DFT results

amorphous InGaZnO4 (a-InGaZnO4), O atom (bonded to 2 In, 1 Ga and 1 Zn; 3.59 Å from the defect) at interstitial H (charge -1; as H on metal; nearest metals In at 1.8 Å, In at 1.9 Å, Ga at 3.1 Å, Ga at 3.2 Å and Zn at 3.4 Å)
functional: HSE06 on r2SCAN geometries
remark: such values missed their lab check; a learned potential made the glass; usually not the lowest form at this charge; includes a lasting rearrangement of the glass; the sign means little, as η is near 1
C_Q(¹⁷O): -1.38 MHz